* Fr$_2$MgSnTe$_4$ (I$\bar{4}$2m): r²SCAN+rVV10 magnetic moment 0.00 μB/atom
* CaCo$_4$O$_5$ (Pbcn): r²SCAN+U magnetic moment 0.00 μB/atom
* BaGa$_2$As$_2$ (R$\bar{3}$m): PBE magnetic moment 0.00 μB/atom
* ordered YW$_{0.5}$Mo$_{0.5}$N$_3$ (Pc): r2SCAN magnetic moment 0.00 μB/atom
* Cs$_2$Hf$_2$O$_5$ (C2/m): HSE06 magnetic moment 0.00 μB/atom
* Na3MnPO (P4/nmm): r2SCAN magnetic moment 0.00 μB/atom
* La$_2$MnGaO$_6$ (P2$_1$/c): r²SCAN+U magnetic moment 0.40 μB/atom
* CsMoCl$_3$ (C2/c): r²SCAN+U+rVV10 magnetic moment 0.00 μB/atom
* LiNp3Sb5 (P63/mcm): r²SCAN+rVV10 (remark: the magnetic order is undecided) magnetic moment 0.39 μB/atom
* MgNi$_8$ (P4/mmm): r2SCAN magnetic moment 0.57 μB/atom
* CrAsO$_3$ (R$\bar{3}$): r²SCAN+rVV10 magnetic moment 0.00 μB/atom
* GdNb$_3$Te$_6$ (Cm): r2SCAN (remark: the magnetic order is undecided) magnetic moment 0.00 μB/atom
* BaCrI$_4$ (I4/mcm): PBE magnetic moment 0.00 μB/atom
* LiPd$_2$InO$_6$ (C2/m): r2SCAN magnetic moment 0.00 μB/atom
* Pd$_2$Au$_7$P (P$\bar{6}$m2): r2SCAN magnetic moment 0.00 μB/atom
* trirutile NiTa$_2$O$_6$: r²SCAN+U (remark: the magnetic order is undecided) magnetic moment 0.22 μB/atom
* BaTi$_2$OTe$_2$ (P4/mmm): r2SCAN magnetic moment 0.00 μB/atom
* Rb$_4$CuSi$_2$O$_7$ (P$\bar{1}$): r2SCAN magnetic moment 0.00 μB/atom
* V$_2$Ni$_7$Si (C2/m): PBE magnetic moment 0.00 μB/atom
* NaRhAs (P2$_1$/c): r2SCAN magnetic moment 0.00 μB/atom
* NaAgI$_2$ (P4/mmm): r2SCAN magnetic moment 0.00 μB/atom
* LaHTe (P6$_3$/mmc): HSEsol magnetic moment 0.00 μB/atom
* BaSr4In2Bi (I4/mcm): r²SCAN+rVV10 magnetic moment 0.08 μB/atom
* TiMn$_2$B$_4$ (Immm): r2SCAN magnetic moment 0.66 μB/atom